Q: What does r2SCAN with semicore states give for an O atom (bonded to 1 Ga and 2 Zn at 1.88 to 1.94 Å) in amorphous GaZnO_x (Ga/Zn = 1/2) (defect-free quenched configuration #7) (remark: such values missed their lab check; a learned potential made the glass; the sign means little, as η is near 1)?
A: The C_Q(¹⁷O) is -3.18 MHz.

Q: What does r2SCAN with semicore states give for an O atom (bonded to 2 In and 2 Zn at 1.99 to 2.32 Å) in amorphous indium gallium zinc oxide with an atomic ratio of In:Ga:Zn = 1:1:2 (defect-free quenched configuration #7) (remark: such values missed their lab check; a learned potential made the glass)?
A: The C_Q(¹⁷O) is 1.74 MHz.

Task: estimate the DFT (r2SCAN) result for an O atom (bonded to 3 Ga; 3.42 Å from the defect) at an O vacancy holding one H (charge +1; as H on metal; the missing O was bonded to 3 Ga; nearest metals Ga at 2.0 Å, Ga at 2.0 Å, Ga at 2.2 Å, Ga at 3.1 Å and Ga at 3.3 Å) in non-crystalline Ga2O3 (remark: such values missed their lab check; a learned potential made the glass).
Answer: C_Q(¹⁷O) 5.02 MHz and EFG asymmetry parameter η 0.47

Task: estimate the r2SCAN with semicore states result for an O atom (bonded to 4 In at 2.13 to 2.45 Å) in amorphous InGaO_x (In/Ga = 2/1) (defect-free quenched configuration #7) (remark: such values missed their lab check; a learned potential made the glass).
Answer: C_Q(¹⁷O) 1.53 MHz